Calculated properties

When a t-HfO₂ (112) slab in vacuum (P42/nmc, 8 cation layers) (indexed with a = 3.6 Å, b = 3.6 Å, c = 5.2 Å, 3 × (O → 2 F) per 36 Å² surface cell on each side) is calculated with r2SCAN+rVV10 (remark: not checked against measurements; it may have no barrier to the lower form; only metastable; the k-mesh can miss a band edge), the ionization energy of the surface with the higher vacuum level is 9.99 eV, the surface ionization potential on the side where the vacuum level lies lower is 9.94 eV, the electron affinity χ on the side with the higher vacuum level is 4.96 eV and the electron affinity Eea of the termination with the lower vacuum energy is 4.91 eV.
When an unsupported (100) nanosheet comprising 6 cationic layers of orthorhombic Pca21-Hf₀.₅Zr₀.₅O₂ (polar c axis, alternating Hf and Zr planes, under +3% biaxial strain, clean surfaces) is calculated with r2SCAN+rVV10 (remark: the same calculation in HSE06 missed its lab check; it may have no barrier to the lower form; only metastable; the k-mesh can miss a band edge), the ionisation energy from the bulk band edge (polarisation's positive face) is 7.26 eV.
We ran one-shot HSE06 on r2SCAN+rVV10 orbitals and geometries on a substrate-free ZrO₂ film 6 cation layers thick, cut parallel to the (001) plane of the monoclinic P21/c crystal (bare 2×1 supercell of 54 Å² with 1 La substituting for Zr and 1 interstitial H, dopants at mid-film) (remark: not checked against measurements; the k-mesh can miss a band edge) and found that its ionization energy of the surface with the higher vacuum level is 8.88 eV, its surface ionization potential on the side where the vacuum level lies lower is 8.71 eV, its electron affinity χ on the side with the higher vacuum level is 3.48 eV, its electron affinity Eea of the termination with the lower vacuum energy is 3.32 eV and its calculated band gap Eg (counting any surface states) is 5.4 eV.
When a free-standing (101) film of 8 cation layers cut from polar orthorhombic (Pca21) ZrO2 (polar axis c, with 1 × (O replaced by NH) on each face per 37 Å² cell) is calculated with HSE06 on r2SCAN+rVV10 geometries (remark: not checked against measurements; it may have no barrier to the lower form; sensitive to the arrangement of H; only metastable; the k-mesh can miss a band edge), the IE (positive polar face) is 5.13 eV, the electron affinity (negative polarization face) is 3.14 eV and the calculated band gap Eg (counting any surface states) is 3.7 eV.